r²SCAN+rVV10 gives the reaction In-O + H2S → In-SH + H-O of one molecule with one In-O bond in non-crystalline InGaZnO4 (at one 2.07 Å bond picked for a low transition state and for a low product, with the attacked In bonded to 5 O, and the leaving O to 1 Zn, 2 Ga and 1 In at angles of 93°, 117° and 129° to the bond, before the molecule comes) (remark: a learned potential made the glass) a q_Bader(attacked In) of 1.90 e and a QTAIM charge of the leaving O atom of -1.28 e.